First-principles data

When heavily doped GaAs (F-43m) with 3.12% substitution of Ga by Ca ([Ca] = 6.9×10²⁰ cm⁻³) (periodically repeated neutral dopants, lattice constants fixed at the undoped r2SCAN values, no SOC) is calculated with HSE06 on r2SCAN geometries (remark: not checked against measurements), the energy of the conduction valley at L relative to the band edge (undoped host) is 0.411 eV and the change on doping in the energy of the conduction valley at L relative to the band edge is 0.014 eV.
When a vacancy of O in ZrSiO4 [I41/amd] (charge +1, spin 1/2, about Cs symmetry, nucleus: Zr with 8 O at 2.11 to 2.29 Å, 3.66 Å from the atom with the most spin) is calculated with DD-PBE0 on HSE06 geometries (remark: this charge is never the stable one; the isotropic part lacks core polarization), the axial ⁹¹Zr hyperfine coupling b (A∥ = a + 2b) is -2.18 MHz.
When the reaction O-H* + InCl3 → O-InCl2* + HCl (first ligand exchange) on hydroxylated monoclinic HfO₂(1̄11) surface bearing 2.3 terminal OH and 2.3 bridging OH per nm² (computational cell spanning 1.31 nm^2) is calculated with r2SCAN+rVV10, the change in the cell's outward dipole (after the step, with any gaseous product gone, from the surface before the step) is 0.01 e Å.
We ran HSE06 on r2SCAN geometries on an O atom (bonded to 2 Ga and 1 Zn; 3.78 Å from the defect) at an O vacancy with one H 2.6 Å away (charge -1; as H on metal; the missing O was bonded to 3 Ga; the metals nearest to the vacant site are Ga at 1.4 Å, Ga at 1.6 Å, Ga at 2.2 Å, Ga at 3.4 Å and Zn at 3.4 Å) in amorphous Ga-Zn oxide (Ga:Zn = 2:1) (remark: such values missed their lab check; a learned potential made the glass; metals trap two of the electrons) and found that its quadrupole coupling C_Q of ¹⁷O is 5.27 MHz.
When HfO₂ in the orthorhombic Pbcn structure with 6.25% Y and 6.25% Ta substitution on the cation sublattice (coherent with the (001) plane of the polar phase at -2% biaxial strain, in its own most stable orientation, one SQS supercell (Hf₂₈Y₂Ta₂O₆₄)) is calculated with GGA-PBEsol (remark: not checked against measurements), the energy relative to the polar Pca21 film is 24.6 meV per formula unit.
We ran r2SCAN on HSE06 geometries on the aluminum-nitrogen pair (Al(Zr)–N(O)) in monoclinic ZrO₂ [P2₁/c, no. 14] (charge +3, spin 1/2, on the O site with 3 Zr at a mean 2.09 Å, about C1 symmetry, nucleus: Zr with 6 O at 2.01 to 2.28 Å and 1 N at 2.86 Å, 2.86 Å from the atom with the most spin) (remark: the isotropic part lacks core polarization; in a test radical the isotropic part was over 25% off the all-electron value) and found that its axial ⁹¹Zr hyperfine coupling b (A∥ = a + 2b) is -1.97 MHz.
When a surface N atom (bonded to 3 Ga; accepting an H bond from N; 1.6 Å below the adsorbate-free surface's top heavy atom) beside reacted Hf(NMe2)4 (turned into C8H25HfN4 (with H from the slab, on F)) on GaN(10-10), with one F on each top Ga and one H on each top N (surface concentration Γ = 1.01 nm⁻²) is calculated with PBEsol ΔSCF on r2SCAN+rVV10 geometries (remark: its lab check passed, but had no case like this; other products may be lower), the core-level N 1s binding energy (from the vacuum level of the adsorbate-free surface, calibrated to one measured line) is 402.91 eV and the core-level N 1s binding-energy shift (relative to the substrate's own line) is -0.93 eV.
When the nitrogen-vacancy pair (N(As)–V(As)) in zinc-blende GaAs (N↑ − N↓ equivalent to 1 μB at q = 0 and 0 μB at q = -1, higher-lying local minimum at q = 0) is calculated with DD-r2SCAN (remark: one charge is never the lowest (negative U)), the mass-weighted displacement ΔQ between the charge states (0/-1) is 10.45 amu^½ Å and the largest displacement of an atom between the charge states (0/-1) is 0.95 Å.
When layered hexagonal (held flat) Zn0.67Mg0.33O with Al on 4.17% of the cation sites and compensating vacancies on 2.08% of the cation sites (stress-free, one quasi-random Zn29Mg16Al2O48 cell) is calculated with r2SCAN+rVV10, the mean Bader charge of Zn is 1.30 e, the mean Bader charge of Mg is 1.74 e, the mean Bader charge of Al is 2.58 e and the mean Bader charge of O is -1.48 e.
We ran harmonic transition-state theory on optB88-vdW//rev-vdW-DF2 on H₂* → 2 H* on the Si-terminated (112) surface of tetragonal WSi₂ with 9.6 preadsorbed H atoms per nm² (periodic surface cell of 1.24 square nanometres) (remark: the same calculation in rev-vdW-DF2 missed its lab check on clean surfaces' barriers) and found that its log10 of the forward rate constant in s⁻¹ (200 °C) is -5.2, its log10 of the forward rate constant in s⁻¹ (300 °C) is -2.8, its log10 of the forward rate constant in s⁻¹ (400 °C) is -1.0 and its log10 of the reaction probability per collision from the gas (300 °C, if the layer doesn't block it) is -13.6.
When the reaction Ru(hfac)2(CO)2* → Ru(CF3C(O)CC(CF3)O)(hfac)(CO)2* + H* on Ru(0001) precovered with 3.8 CO per nm² (1.59 nm² cell, hfac: hexafluoroacetylacetonate) is calculated with RPBE//rev-vdW-DF2 (remark: the barrier may be too high, as the path starts above the reactants' lowest state; any barrier to entering the layer is left out), the energy of the transition state relative to the gas-phase reactant is 3.95 eV.
When the gas-phase reaction WO(OH)₃F + H₂O → WO(OH)₄ + HF is calculated with ωB97M-V//ωB97X-D3(BJ) (remark: this method missed its lab check on transition metals' reaction enthalpies), the reaction enthalpy at 298 K is 47.3 kJ/mol, the Gibbs energy of reaction at 100 °C and 1 bar is 48.3 kJ/mol, the Gibbs energy of reaction at 200 °C and 1 bar is 48.5 kJ/mol, the Gibbs energy of reaction at 300 °C and 1 bar is 48.6 kJ/mol and the Gibbs energy of reaction at 400 °C and 1 bar is 48.6 kJ/mol.
We ran r2SCAN ΔSCF on r2SCAN+rVV10 geometries on a C atom (in C2H7InNO; bonded to 3 H and N; one of 2 alike) of the adsorbed product of the step O-In(NMe2)2* + H2O → O-In(NMe2)(OH)* + HNMe2 (earlier: In(NMe2)3 monomer binds at O-H and loses NMe2 as HNMe2) on hydroxylated (0001) slab of wurtzite ZnO (bridging OH: 5.6 nm⁻²) (surface concentration Γ = 0.92 nm⁻²) (remark: its lab check passed, but had no case like this; the slab has an unscreened polarization field; the slab's own field lowers the top's lines by roughly 0.2 eV against the substrate's; the product may have lower forms) and found that its core-level C 1s binding energy (from the vacuum level of the adsorbate-free surface, calibrated to one measured line) is 288.83 eV.
When the reaction Hf(NH2)CpCl* + H* → Hf(NH2)(Cp)* + HCl* on Hf/N-terminated HfN(100) is calculated with rev-vdW-DF2 (remark: this method missed its lab check; freeing the products takes more than this barrier; probably too high; only an estimate, as no saddle converged; a reactant or product has no intact minimum), the activation barrier from the separately adsorbed reactants is 2.78 eV.
We ran ωB97M-V/C-PCM//B3LYP-D4 with no outer waters on the aqueous equilibrium [Ge(OH)4] + C4H6O5 ⇌ [Ge(C4H5O5)(OH)3] + H2O (ligand, in any protonation state: L-malate) (remark: not checked against measurements, and ωB97M-V/SMD's mean absolute error on binding constants is 9.3 log units) and found that its log10 of the equilibrium constant at 25 °C is -2.3.
We ran GGA-PBEsol on perovskite KTaO3 ((110) film at -2% biaxial strain, space group Amm2, pseudocubic axes a ≤ b, single domain at 0 K and fixed strain) (remark: the same calculation in r2SCAN+rVV10 missed its lab check; a very soft mode makes the permittivity uncertain normal to the film; functionals disagree on whether it's polar; the cell is polar, so this may be a frozen ferroelectric's response; the soft mode is very sensitive to the pseudopotentials) and found that its lowest principal static permittivity is 51.9, its middle principal static permittivity is 341 and its highest principal static permittivity is 1460.
We ran rev-vdW-DF2 on the reaction NH3* → NH2* + H* on Mo(321) precovered with 7.2 Br per nm² (1.11 nm² cell) (remark: this method missed its lab check on clean surfaces' barriers; any barrier to entering the layer is left out) and found that its energy of the transition state relative to the gas-phase reactant is -0.20 eV.
When the reactant complex of the gas-phase oxidative addition IrH(CO)3 + CH3CH2I → IrH(C2H5)I(CO)3 (singlet) is calculated with ωB97X-D3(BJ), the C-I distance (bond that the reaction breaks) is 2.13 Å, the C-I Mayer bond order (bond that the reaction breaks) is 1.00, the Ir-C distance (bond that the reaction forms) is 3.75 Å, the Ir-C Mayer bond order (bond that the reaction forms) is 0.00, the Ir-I distance (bond that the reaction forms) is 2.72 Å and the Ir-I Mayer bond order (bond that the reaction forms) is 0.39.
When the band of the bend of CH bonded to two C and Ru (mixed with the C-C stretch of CH2 bonded to two C; the 7th highest in wavenumber of 7 such; 3 modes per cell) at the reacting site after the step Ru(chd)(CO)3 → Ru(chd)(CO)2* + CO (chd = 1,3-cyclohexadiene) on β-Si₃N₄(0001) covered with NH₂ (6.0 nm⁻²) and NH (6.0 nm⁻²) (slab model with a cell area of 1.5 nm²) is calculated with GGA-PBEsol (remark: such values missed their lab check in r2SCAN+rVV10; the product may have lower forms), the harmonic wavenumber (intensity-weighted mean) is 836 cm-1.
When the gas-phase protolysis Rh(EtCp)(chd) + HI → Rh(chd)I + EtCpH (EtCpH: 1-ethylcyclopentadiene, chd: 1,3-cyclohexadiene) is calculated with PBE0-D3(BJ)//ωB97X-D3(BJ) (remark: the same calculation in ωB97M-V missed its lab check on activation energies; the saddle lies below the separated products), the activation enthalpy at 298 K (from separated reactants, singlet path) is 31.9 kJ/mol.
When magnesium substituting for tin in rutile SnO₂ (orientation-averaged, net charge -1 e, 1 unpaired e⁻, free-carrier scattering not included) is calculated with r2SCAN + T-matrix and Boltzmann transport (remark: this method missed its lab check on dopants that give free carriers; the defect's scattering is probably a little low; leaves out scattering by the defect's spin or reorientation; the change in the bonds probably reaches beyond the atoms calculated; sensitive to a small gap between the defect's levels), the threshold defect concentration (lowering the lattice thermal conductivity at 300 K by 10%) is 2e+19 cm⁻³ and the threshold defect concentration (lowering the lattice thermal conductivity at 300 K by 50%) is 2.8e+20 cm⁻³.
When oxygen vacancy with incorporated selenium near the interface between amorphous SiO₂ and the amorphous InGaZnO₄ beneath it (depth in a-InGaZnO₄ = 1.3 Å, relative to interface 1) is calculated with TASK (remark: one site in one model; includes a wider rearrangement of the stack; the same calculation in HSE06 missed its lab check), the transition level above valence band of amorphous InGaZnO4 (+2/0) is 1.03 eV.
We ran B3LYP-D4/C-PCM on the SiO₂ model cluster Si(OSiH₃)(OH)₂-OSiH₃ at the first transition state of its silicon–oxygen bond cleavage by H₃PO₄ in aqueous medium (2 further explicit waters, etchant at 1 mol/L, associative path; at this point: Si-O forms) and found that its Si-O distance (bond to the leaving group) is 1.677 Å, its magnitude of the imaginary frequency is 101 cm-1, its Si-O distance (forming bond) is 2.202 Å and its angle between the forming bond and the bond to the leaving group is 179 degrees.
When Si(OEt)4 adsorbed on fluorinated bixbyite Y2O3(111), with 3.1 bridging F per nm² (molecularly adsorbed at 0.52 per nm²) is calculated with r2SCAN+rVV10, the shortest bond from adsorbate O to surface Y is 2.37 Å, the shortest bond from adsorbate Si to surface O is 1.68 Å and the largest change in Si-O bond length on adsorption is 0.176 Å.
We ran r2SCAN ΔSCF on r2SCAN+rVV10 geometries on a C atom (in CH3; bonded to 3 H, and to Si of the surface) of reacted AlMe2Cl (split into CH3AlCl2 (with Cl from the slab, on Cl) and CH3 (on Si)) on Si₀.₅Ge₀.₅(100)-(2×1) with the dangling bond of every dimer atom saturated by one Cl (surface concentration Γ = 0.82 nm⁻²) (remark: not checked against measurements; one random arrangement of the alloy; other products may be lower) and found that its core-level C 1s binding-energy shift (relative to C bonded to 3 H and Al in gaseous AlMe2Cl) is -0.92 eV, its initial-state part of the C 1s shift (relative to C bonded to 3 H and Al in gaseous AlMe2Cl) is 1.18 eV and its final-state (screening) part of the C 1s shift (relative to C bonded to 3 H and Al in gaseous AlMe2Cl) is -2.10 eV.
When the reaction Ca-O + H2 → Ca-H + H-O of one molecule with one Ca-O bond in vitreous CaMgSi₂O₆ (one 2.36 Å bond picked as representative, attacked Ca with 6 O and leaving O with 1 Si + 1 Mg + 1 Ca at 104°/129° to the bond) is calculated with r2SCAN+rVV10 (remark: this method missed its lab check on reaction energies; a learned potential made the glass; other bonds change too; the search is unsure in glasses with a metal; the attacked bond doesn't fully break), the free energy of reaction (each gas at 1 bar, 25 °C) is 2.80 eV, the free energy of reaction (each gas at 1 bar, 400 °C) is 3.31 eV and the free energy of reaction (each gas at 1 bar, 900 °C) is 3.99 eV.
When the reaction HCN* → CH* + N* on Ir(111) precovered with 3.9 N per nm² (1.03 nm² cell) is calculated with r2SCAN+rVV10//rev-vdW-DF2 (remark: the same calculation in rev-vdW-DF2 missed its lab check on clean surfaces' barriers; the barrier may be too high, as the path starts above the reactants' lowest state; the layer rearranges into a higher form than its reference, and a lower one may exist), the activation barrier from the adsorbed reactant is 1.30 eV, the reverse activation barrier from the separately adsorbed products is 1.69 eV and the energy of the transition state less that on the clean surface, both relative to the gas is 0.87 eV.
When iodine hopping between interstitial positions in cubic RuAl [Pm3̄m, no. 221] (resting state: I_Al + kicked-out Al) is calculated with r2SCAN+rVV10 on rescaled r2SCAN geometries (remark: not checked against measurements; the lowest interstitial has a host atom off its site, which may take a high barrier to reach; the small cell strains the interstitial, raising its energy; the small cell strains the saddle, raising its energy; reaching this path from the most stable site may cost more), the migration barrier for diffusion in three dimensions (without zero-point energy) is 1.71 eV and the migration barrier for diffusion in three dimensions (with zero-point energy from r2SCAN) is 1.70 eV.
When the reaction 1/2 O2(g) → O(surface) on rearranged form of bare C54-TiSi₂(001), after adsorbing 0.6 O per nm² (in-plane supercell area: 1.57 nm2) is calculated with RPBE//r2SCAN+rVV10 (remark: not checked against measurements; a rebuilt layer, which a real surface needn't reach), the mean reaction energy (from zero up to this coverage) is -3.81 eV.
We ran r2SCAN+rVV10 on the reaction Ge-O-H* + ZrCl4 → Ge-O-ZrCl3* + HCl (next cycle's ligand exchange; following O-H* + GeCl4 → O-GeCl3* + HCl and then O-GeCl3* + H2O → O-GeCl2(OH)* + HCl and then O-GeCl2(OH)* + H2O → O-GeCl(OH)2* + HCl and then O-GeCl(OH)2* + H2O → O-Ge(OH)3* + HCl; the grafted Ge is bonded to one O of the surface) on hydroxylated α-cristobalite SiO₂(101) (single silanols, 4.9 OH/nm²) (computational cell spanning 1.63 nm^2) (remark: charges from the smooth valence density) and found that its Bader charge of the reacting O atom at the transition state is -1.27 e, its Bader charge of the reacting H atom at the transition state is 0.50 e, its Bader charge of the reacting Zr atom at the transition state is 2.49 e and its Bader charge of the reacting Cl atom at the transition state is -0.49 e.
We ran r²SCAN on copper substituting for silicon in sinoite (Si₂N₂O) (net spin moment: 1 μB for charge -2, 0 μB for charge -3) (remark: such energies were too low in their lab check) and found that its vertical emission energy if radiative (electron capture at charge -2) is 0.12 eV, its vertical photoionization energy (electron release from charge -3) is 1.75 eV, its vertical emission energy if radiative (hole capture at charge -3) is 3.88 eV and its vertical photoionization energy (hole release from charge -2) is 5.51 eV.
We ran HSE06//r2SCAN+rVV10 on the removal of one surface atom as SrF2(g) on reconstructed hydroxylated tetragonal SrTiO₃(001) with SrO termination, μ2-OH bridging two Sr plus lattice OH, after adsorption of 6.6 HF/nm² (in-plane supercell area: 1.21 nm2) (remark: not checked against measurements; a rebuilt layer, which a real surface needn't reach; an upper bound) and found that its removal energy (at the easiest site found, with any ligands taken from the surface) is 3.71 eV.